{"formula": "m-HfO2", "case": "interstitial C (C_i), total spin moment of 1 μB in the -3 charge state and 0 μB in the -4 charge state, with a metastable structure in the -3 charge state", "xc": "HSE06", "remark": "one charge is never the lowest (negative U); the same atoms are lower as another defect; such energies were too low in their lab check", "vertical photoluminescence energy for electron capture at charge -3 [eV]": 0.48, "E_abs for electron photoemission to the conduction band from q = -4 (vertical) [eV]": 3.06}
{"formula": "4H-SiC", "case": "interstitial Ir (Ir_i), total magnetic moment 0 μB for q = +1 and 1 μB for q = 0", "xc": "DD-r2SCAN", "remark": "such values missed their lab check", "vertical photoluminescence energy for electron capture at charge +1 [eV]": 1.08, "E_abs for electron photoemission to the conduction band from q = 0 (vertical) [eV]": 2.40, "classical (Franck-Condon) emission energy for radiative hole capture at charge 0 [eV]": 1.10, "vertical excitation energy from the VBM to the defect level, initial charge state +1 [eV]": 2.42}